First-principles data

SiH(CH3)3* dissociation to Si(CH3)3* + H* at the (111) surface of platinum; rev-vdW-DF2 (remark: this method missed its lab check; the path may rise further; it probably has a faster way to split; only an estimate, as no saddle converged); Ea from the adsorbed reactant: 0.50 eV; energy of the activated complex relative to the reactant in the gas phase: -0.01 eV
gaseous BCl(NH3), name: amminechloroboron; binary-encounter-Bethe (BEB) theory on G0W0 levels//ωB97X-D3(BJ) (remark: not checked against measurements); electron impact energy at maximum σ_ion: 64 eV
aqueous HF etching of the Ge-O bond in a Ge(GeH3)3-OGeH3 cluster modelling native germanium oxide, associative attack at 1 molar etchant, with 3 more water molecules included explicitly; r2SCAN-D4/SMD//B3LYP-D4 (remark: this method missed its lab check; the change with temperature is unreliable; rough, as its top isn't a saddle); log10 of the per-bond transition state theory rate in s⁻¹ at 80 °C in 1 M etchant: 0.1
clean (11-20) surface of AlN, reaction AlCl3(g) → AlCl2* + Cl* (dissociative adsorption; AlCl2 goes to the N atom and Cl to the Al atom) at two bonded surface atoms (bare Al and bare N), simulation cell of area 1.07 nm²; transition-state theory on r2SCAN+rVV10 (remark: this method missed its lab check on barriers); log10 reaction rate (s⁻¹ per free site, from the gas, 1 Torr, 1350 °C): 3.3; log10 reaction rate (s⁻¹ per free site, from the gas, 1 Torr, 1600 °C): 3.0; base-10 logarithm of the forward reaction rate constant (s⁻¹) from the adsorbed complex at 1100 °C: 2.0; base-10 logarithm of the forward reaction rate constant (s⁻¹) from the adsorbed complex at 1350 °C: 3.7; base-10 logarithm of the forward reaction rate constant (s⁻¹) from the adsorbed complex at 1600 °C: 4.9
a Ge dangling bond (backed by three Ge) near the interface of GeO2 on Ge(001), 1.5 Å into the Ge from interface 2, total charge 0, reaction: Ge• + NH3 → Ge-NH2 + H; r2SCAN+rVV10 (remark: one path at one site in one model; the bonds that change differ from those named; the released atom ends up bonded, not free; not checked against measurements); relative energy of the initial state (zero: separated neutral dangling bond and NH3 gas molecule): -0.37 eV; ETS relative to neutral DB + NH3(g): 0.99 eV
reaction 1/4 [CuCl]4(g) + SiH(CH3)3(g) → Cu(s) + SiCl(CH3)3(g) + 1/2 H2(g); r2SCAN+rVV10//rev-vdW-DF2 (remark: this method missed its lab check, putting depositions too far uphill); electronic reaction energy ΔEr: -1.30 eV; reaction Gibbs energy at 200 °C with all gaseous species at partial pressures of 1 bar: -1.34 eV; reaction Gibbs energy at 300 °C with all gaseous species at partial pressures of 1 bar: -1.35 eV; reaction Gibbs energy at 400 °C with all gaseous species at partial pressures of 1 bar: -1.36 eV
interstitial H near the interface of HfO2/SiO2 on Si(110), 3.4 Å into the Si from interface 1, the upper (110) face of Si against SiO2, bonded to 2 Si at charge +1, bonded to 1 Si at charge -1; HSE06 (remark: one site in one model; its depth differs with its charge; this method missed its lab check); effective electron correlation energy, U_eff, of the defect in charge state 0: -0.07 eV
1L-PtSe2 on polar 1L-CuBiP2S6, PtSe2 on the polar layer's Cu-free face, √3×√3 on 1×1 cells twisted by 30°, polar layer strained to fit with its dipole pointing away from the interface; r2SCAN+rVV10 (remark: not checked against measurements); valence band maximum relative to the vacuum above (at 0.27 of the way from Γ to M in the supercell's folded zone): -5.962 eV; fraction of the VBM probability density in layer 1 from the bottom: 3 %; fraction of the VBM probability density in layer 2 from the bottom: 97 %; conduction band minimum relative to the vacuum above (at 0.71 of the way from Γ to K in the supercell's folded zone): -4.399 eV; CBM weight on layer 1 from the bottom: 9 %; CBM weight on layer 2 from the bottom: 91 %
the aqueous oxidation of the Ge-Ge bond of Ge(OGeH3)(GeH3)2-GeH3 (a cluster model of germanium under its native oxide) by HO2⁻, 3 further explicit waters, etchant at 1 mol/L, multistep oxidation; PBE0-D3(BJ)/SMD//B3LYP-D4 (remark: this method missed its lab check); relative Gibbs energy of the pre-reactive complex (25 °C, separated reactants as zero): 15.8 kJ/mol; free energy of the adduct intermediate relative to the isolated reactants at 25 °C: 21.1 kJ/mol; ΔG(TS2) vs. separated reactants (Ge–O forming, Ge–Ge and O–O breaking, 25 °C): 67.9 kJ/mol; Gibbs free energy of the product complex relative to the separated reactants at 25 °C: -331.6 kJ/mol
amorphous In-Ga-Zn-O (In:Ga:Zn = 1:3:6), In atom (bonded to 5 O; 3.08 Å from the defect) at interstitial H (charge -1; as H on metal; nearest metals Zn at 1.7 Å, Ga at 1.9 Å, Ga at 2.8 Å, In at 2.8 Å and Zn at 2.9 Å); r2SCAN (remark: such values missed their lab check, which had only other elements; a learned potential made the glass; usually not the lowest form at this charge); C_Q (e²qQ/h) of ¹¹⁵In: 109 MHz; EFG asymmetry parameter η: 0.37
monoclinic gallium sesquioxide, Cl_O–Li_Ga complex, charge +1, spin 1, on the Ga site with 4 O at a mean 1.84 Å and the O site with 3 Ga at a mean 1.91 Å, about Cs symmetry, nucleus: Ga with 4 O at 1.82 to 1.89 Å, 1.89 Å from the atom with the most spin, mean of 2 alike; HSE06 (remark: the sign means little, as η is near 1); e²qQ/h for ⁶⁹Ga: -24.6 MHz; EFG asymmetry parameter η: 0.91
amorphous oxide of In and Ga in the atomic ratio 3:1, O atom (bonded to 3 In; 2.76 Å from the defect) at interstitial H (charge +1; as a hydroxyl; nearest metals In at 2.4 Å, In at 2.4 Å, In at 2.8 Å, In at 2.9 Å and In at 2.9 Å); r2SCAN (remark: not checked against measurements; a learned potential made the glass; without the cell's charged background, about 0.2 eV higher per unit of positive charge; with the core hole its sign may differ); O 1s binding energy shift in the initial-state approximation, relative to the O mean in the pristine film: -0.43 eV; initial-state O 1s core-level shift (CLS) from the same atom's binding energy in the pristine structure: 0.11 eV
amorphous SiO2 with 4.1 OH per nm², gain peak (mostly the wag of CH2 bonded to C and Si) in the infrared difference spectrum (after less before, reacting groups only, field normal to the surface, 20 cm-1 line width) of the step O-H* + O-Si(nPr)Cl2* → (O)2Si(nPr)Cl* + HCl (earlier: Si(nPr)Cl3 binds at O-H and loses Cl as HCl), 1.5 nm² cell; r2SCAN+rVV10 (remark: such values missed their lab check in r2SCAN+rVV10; one small patch, and a learned potential made the glass; the product may have lower forms); harmonic vibrational frequency: 1232 cm⁻¹
amorphous In-Ga-Zn oxide (In:Ga:Zn = 1:2:1), O atom (bonded to 1 In, 1 Ga and 1 Zn; 3.60 Å from the defect) at interstitial H (charge +1; as a hydroxyl; nearest metals Ga at 2.4 Å, Ga at 2.5 Å, In at 2.6 Å, Ga at 2.7 Å and In at 3.0 Å); HSE06 on r2SCAN geometries (remark: such values missed their lab check; a learned potential made the glass); ¹⁷O NMR quadrupolar coupling parameter C_Q: 5.61 MHz
orthorhombic (Pca2_1) Hf0.5Zr0.5O2(001) ferroelectric capacitor with W(110) electrodes at zero bias, film of 8 cation layers, cation-ordered alloy, lattice-matched bcc W, sharp interfaces and one domain, cubic fluorite as the P = 0 reference, first metal plane of the top electrode made of Ti; PBEsol with a finer k-mesh on r2SCAN+rVV10 geometries (remark: not checked against measurements); ΔE (Pup state minus P_down state): 0.74 J m-2
pristine NiSi(010) in the Pnma setting with b as the smallest lattice parameter, surface Ni atom (bonded to 4 Si, and to W of the adsorbate; 0.1 Å above the adsorbate-free surface's top heavy atom) beside intact adsorbed W(NtBu)2(NMe2)2, surface coverage 0.44 nm⁻²; RPBE ΔSCF on r2SCAN+rVV10 geometries (remark: its lab check passed, but had no case like this; the thin slab distorts; the surface is metastable, as it has a lower form; partly dissociated, with a bond stretched by over 18%); Ni 2p3/2 binding energy shift relative to the substrate peak: -0.43 eV